Computed values

When Si substituting for Ga at a mixed (a+c) threading dislocation in gallium(III) nitride [P6_3mc] (Burgers vector 1/3⟨11-23⟩, line along [0001], glide plane (1-100), lowest core structure found, one defect per 10.4 Å of line) is calculated with HSE06 on r2SCAN geometries (remark: not checked against measurements), the lowest-formation-energy charge state in the dislocation core, EF at midgap is 1 e, the ground-state charge of the defect in bulk material away from the dislocation, EF at the middle of the band gap is 1 e and the ε(+1/-1) − E_VBM,bulk at the core is 2.48 eV.
We ran DFT-r2SCAN on Os substituting for Si (Os_Si) in beta-silicon nitride [P6_3/m] (net spin 2 μB at charge -4 and 1 μB at charge -5, in a metastable form at charge -4) (remark: one charge is never the lowest (negative U); an unsure charge correction) and found that its ΔQ (-4/-5) is 1.50 amu^½ Å and its max. atomic displacement, -4/-5 is 0.09 angstrom.
We ran detailed balance with unit sticking on optB88-vdW//rev-vdW-DF2 on the Si-terminated HfSi(210) slab with SiH2Cl2 adsorbed (bulk axes b < c < a) (remark: the same calculation in rev-vdW-DF2 missed its lab check on binding energies) and found that its log10 of the desorption rate constant in s⁻¹ at 200 °C is -0.8, its log10 of the desorption rate constant in s⁻¹ at 300 °C is 2.2 and its log10 of the desorption rate constant in s⁻¹ at 400 °C is 4.3.
We ran LAK on r2SCAN geometries on an O atom (bonded to 3 In; to 4 In without the defect; 2.87 Å from the defect) at an O vacancy (charge +2; the missing O was bonded to 2 In and 2 Zn; nearest metals In at 2.2 Å, Zn at 2.3 Å, Zn at 2.4 Å, In at 2.5 Å and In at 3.4 Å) in amorphous In-Ga-Zn oxide (In:Ga:Zn = 4:2:3) (remark: such values missed their lab check; a learned potential made the glass) and found that its electric quadrupole coupling constant C_Q of the O-17 nucleus is 3.74 MHz.
When RuCp2 adsorbed on Ru(0001) precovered with 3.8 NH per nm² (1.59 nm² cell) is calculated with rev-vdW-DF2 (remark: this method missed its lab check on clean surfaces), the E_ads (negative if bound) is -0.74 eV.
When an O atom (bonded to 4 In at 2.14 to 2.35 Å) in amorphous InGaZnO_x (In/Ga/Zn molar ratio 3/1/1) (defect-free, quenched sample 3) is calculated with LAK on r2SCAN geometries (remark: such values missed their lab check; a learned potential made the glass; the sign means little, as η is near 1), the electric quadrupole coupling constant C_Q of the O-17 nucleus is -2.65 MHz.
We ran HSE06 on r2SCAN geometries on an In atom (with a share of the trapped electrons; neighbours O at 2.10, 2.14, 2.16 and 2.55 Å; nearest metal Ga at 2.70 Å; 3.01 Å from the defect) at interstitial H (charge -1; as a hydroxyl; nearest metals Zn at 2.4 Å, Zn at 2.4 Å, Ga at 2.7 Å, In at 3.0 Å and Zn at 3.4 Å) in low-density a-InGaZnO4 model with ρ = 5.24 g·cm⁻³ (remark: such values missed their lab check, which had only other elements; a learned potential made the glass; metals trap two of the electrons, and in HSE06 such forms are almost never as stable as charge +1; includes a lasting rearrangement of the glass) and found that its ¹¹⁵In C_Q is -333 MHz and its electric-field-gradient (EFG) asymmetry η is 0.22.
We ran r2SCAN + Boltzmann transport with a constant mean free path on AlAu [P2_1/m] (r2SCAN structure, axes b < a < c) (remark: this method missed its lab check; a component's sign depends on the scattering that is assumed; the bands' parts of the mean Hall coefficient nearly cancel, so unequal scattering could change even its sign; so anisotropic that a polycrystal's value can lie far from the mean) and found that its ordinary RH at 295 K (low-field limit, directional average, negative if electron-like) is 0.607 ×10⁻¹⁰ m³/C.